Rh12BaSi6 (R-3m, no. 166) / DFT-r2SCAN / reflectivity at 450 nm 48 % / reflectivity at 550 nm 51 % / reflectivity at 633 nm 51 % / reflectivity at 650 nm 51 %
CrMn2Fe (P4/mmm) / DFT-r2SCAN / reflectivity at 450 nm 55 % / reflectivity at 550 nm 53 % / reflectivity at 633 nm 50 % / reflectivity at 650 nm 50 %
La3P2Se (P-3m1, no. 164) / r2SCAN+rVV10 / reflectivity at 450 nm 29 % / reflectivity at 550 nm 28 % / reflectivity at 633 nm 25 % / reflectivity at 650 nm 23 %
MgScY2 (Imm2, no. 44) / DFT-r2SCAN / reflectivity at 450 nm 53 % / reflectivity at 550 nm 56 % / reflectivity at 633 nm 59 % / reflectivity at 650 nm 58 %
In2MgBa2 (C2/m, no. 12) / DFT-r2SCAN / reflectivity at 450 nm 50 % / reflectivity at 550 nm 51 % / reflectivity at 633 nm 48 % / reflectivity at 650 nm 48 %
Ga4PtBa (Cmcm, no. 63) / DFT-r2SCAN / reflectivity at 450 nm 62 % / reflectivity at 550 nm 66 % / reflectivity at 633 nm 70 % / reflectivity at 650 nm 71 %
Ga3Zn2Mg (R-3m, no. 166) / DFT-r2SCAN / reflectivity at 450 nm 83 % / reflectivity at 550 nm 85 % / reflectivity at 633 nm 85 % / reflectivity at 650 nm 85 %
Pd4NaP2 (Cmmm, no. 65) / DFT-r2SCAN / reflectivity at 450 nm 53 % / reflectivity at 550 nm 55 % / reflectivity at 633 nm 58 % / reflectivity at 650 nm 59 %
AuRu2Nb3 (P4/mmm, no. 123) / DFT-r2SCAN / reflectivity at 450 nm 58 % / reflectivity at 550 nm 58 % / reflectivity at 633 nm 61 % / reflectivity at 650 nm 61 %
Sc3HfTi2N6 (C2/m) / DFT-r2SCAN / reflectivity at 450 nm 17 % / reflectivity at 550 nm 14 % / reflectivity at 633 nm 44 % / reflectivity at 650 nm 53 %
Au4AgBa (F-43m, no. 216) / DFT-r2SCAN / reflectivity at 450 nm 50 % / reflectivity at 550 nm 47 % / reflectivity at 633 nm 64 % / reflectivity at 650 nm 66 %
Sn4Ir2Ba3 (C2/m, no. 12) / DFT-r2SCAN / reflectivity at 450 nm 41 % / reflectivity at 550 nm 42 % / reflectivity at 633 nm 41 % / reflectivity at 650 nm 42 %
ZrYSi2 (Pmc21, no. 26) / DFT-r2SCAN / reflectivity at 450 nm 44 % / reflectivity at 550 nm 44 % / reflectivity at 633 nm 47 % / reflectivity at 650 nm 48 %
InZr4C3 (P63/mmc, no. 194) / DFT-r2SCAN / reflectivity at 450 nm 43 % / reflectivity at 550 nm 48 % / reflectivity at 633 nm 50 % / reflectivity at 650 nm 50 %
SnPdHo (Pnma, no. 62) / DFT-r2SCAN / reflectivity at 450 nm 38 % / reflectivity at 550 nm 44 % / reflectivity at 633 nm 50 % / reflectivity at 650 nm 51 %
Zn3Au9Mg2 (C222, no. 21) / DFT-r2SCAN / reflectivity at 450 nm 73 % / reflectivity at 550 nm 77 % / reflectivity at 633 nm 78 % / reflectivity at 650 nm 79 %
NbPdBa2O6 (Fm-3m, no. 225) / DFT-r2SCAN / reflectivity at 450 nm 18 % / reflectivity at 550 nm 16 % / reflectivity at 633 nm 12 % / reflectivity at 650 nm 11 %
GaCuMgSc (F-43m, no. 216) / DFT-r2SCAN / reflectivity at 450 nm 39 % / reflectivity at 550 nm 42 % / reflectivity at 633 nm 51 % / reflectivity at 650 nm 54 %
AlZnBaGe2 (I-4m2, no. 119) / DFT-r2SCAN / reflectivity at 450 nm 51 % / reflectivity at 550 nm 45 % / reflectivity at 633 nm 41 % / reflectivity at 650 nm 41 %
PdIrLa4 (P21/m, no. 11) / DFT-r2SCAN / reflectivity at 450 nm 42 % / reflectivity at 550 nm 54 % / reflectivity at 633 nm 60 % / reflectivity at 650 nm 62 %
ZnFeLa2C (P4/mmm, no. 123) / DFT-r2SCAN / reflectivity at 450 nm 54 % / reflectivity at 550 nm 54 % / reflectivity at 633 nm 53 % / reflectivity at 650 nm 54 %
Mg6In12Sn (R-3m) / DFT-r2SCAN / reflectivity at 450 nm 85 % / reflectivity at 550 nm 84 % / reflectivity at 633 nm 84 % / reflectivity at 650 nm 84 %
Bi2AlBa (P4/nmm, no. 129) / r2SCAN+rVV10 / reflectivity at 450 nm 40 % / reflectivity at 550 nm 38 % / reflectivity at 633 nm 35 % / reflectivity at 650 nm 35 %
Ca4AuBiO (I4mm) / r2SCAN+rVV10 / reflectivity at 450 nm 40 % / reflectivity at 550 nm 30 % / reflectivity at 633 nm 22 % / reflectivity at 650 nm 21 %